We ran SevenNet-0 (machine-learned potential) on A15 Nb3Si and found that its E_form is -0.34 eV/atom.